First-principles data

Pt₉Cr₂Ti (space group P4/mmm); r2SCAN meta-GGA; magnetisation μ0M: 0.39 T; P(EF): 44 %
GaCs₅As₂ (space group R3̄m); r2SCAN+rVV10; magnetisation μ0M: 0.009 T; P(EF): 21 %
Y6Si2C (space group P21/c); r2SCAN meta-GGA; magnetisation μ0M: 0.17 T; P(EF): -27 %
Al₂AgY₆ (space group Immm); r2SCAN meta-GGA; magnetisation μ0M: 0.038 T; P(EF): 8 %
NiCo₂Ti₃ (space group P3̄m1); r2SCAN meta-GGA; magnetisation μ0M: 0.059 T; P(EF): 21 %
CrCsN₂ (space group Fd3̄m); r2SCAN meta-GGA; magnetisation μ0M: 0.17 T; P(EF): 81 %
LaCaLi₂F₈ (space group I4̄); r2SCAN meta-GGA; magnetisation μ0M: 0.075 T; P(EF): -100 %
ZnMg₃₀CuO₃₂ (space group P4/mmm); r2SCAN+U; magnetisation μ0M: 0.020 T
Fe₃MnTi₂ (space group P6₃/mmc); r2SCAN meta-GGA; magnetisation μ0M: 1.00 T; P(EF): 32 %
Bi₂PtY₅ (space group Pnma); r2SCAN+rVV10; magnetisation μ0M: 0.060 T; P(EF): 22 %
NiRh4Al3 (space group P4/mmm); r2SCAN meta-GGA; magnetisation μ0M: 0.20 T; P(EF): -37 %
PtCoFe₆ (space group P4/mmm); r2SCAN meta-GGA; magnetisation μ0M: 2.29 T; P(EF): -33 %